DFT results

Ruddlesden-Popper phase Sr5Ti4O13, stress-free, space group Ccc2, the ideal Ruddlesden-Popper cell's axes a ≤ b by PBEsol (remark: not checked against measurements) → average cation–anion–cation bond angle between linked octahedra 175.0 °
perovskite-phase LaLuO3, orthorhombic Pnma, fully relaxed, pseudocubic setting with a ≤ b ≤ c by PBEsol (remark: not checked against measurements) → average cation–anion–cation bond angle between linked octahedra 142.3 °, max. cell-angle deviation from 90° 1.8 °
perovskite-phase DyAlO3, orthorhombic Pnma, fully relaxed, pseudocubic setting with a ≤ b ≤ c by PBEsol (remark: not checked against measurements) → average cation–anion–cation bond angle between linked octahedra 151.5 °, max. cell-angle deviation from 90° 1.8 °
perovskite CaTiO3 with 4 La for Ca and 4 Ga for Ti in 8 formula units, one quasi-random cell, stress-free, space group P1, pseudocubic axes a ≤ b ≤ c by PBEsol (remark: not checked against measurements; the perovskite cell's tilts and polarity may come from its cation order) → average cation–anion–cation bond angle between linked octahedra 156.0 °, max. cell-angle deviation from 90° 0.5 °
perovskite CaTiO3, stress-free, space group Pnma, pseudocubic axes a ≤ b ≤ c by PBEsol (remark: not checked against measurements; its symmetry isn't settled) → average cation–anion–cation bond angle between linked octahedra 153.8 °, max. cell-angle deviation from 90° 1.1 °
Ca-substituted perovskite SrTiO3 (4 Ca on Sr sites per 8 formula units), one quasi-random cell, (001) film clamped to the lattice of LaNiO3, space group Pm, pseudocubic axes a ≤ b by PBEsol (remark: not checked against measurements; the perovskite cell's tilts and polarity may come from its cation order; for one orientation of the dopants) → average cation–anion–cation bond angle between linked octahedra 160.0 °
perovskite NdAlO3, stress-free, space group Pnma, pseudocubic axes a ≤ b ≤ c by PBEsol (remark: not checked against measurements; functionals give different space groups) → average cation–anion–cation bond angle between linked octahedra 162.8 °, max. cell-angle deviation from 90° 0.5 °
Ruddlesden-Popper phase Sr3Ti2O7, stress-free I4/mmm crystal, undistorted RP cell directions, a no longer than b by PBEsol (remark: not checked against measurements) → average cation–anion–cation bond angle between linked octahedra 178.5 °